{"formula": "Sr2TiMnO6", "sg": "P4/mmm", "xc": "PBE", "remark": "not the ground state; doubtful", "electronic density of states near the Fermi level (within about 0.2 eV) [states/eV per atom]": 0.063, "degree of spin polarisation around E_F [%]": 96.15}
{"formula": "hexagonal tantalum(III) nitride", "sg": "P-6m2, hexagonal", "xc": "PBE", "electronic density of states near the Fermi level (within about 0.2 eV) [states/eV per atom]": 0.035, "energy relative to the P-62m phase [meV per atom]": 27.08}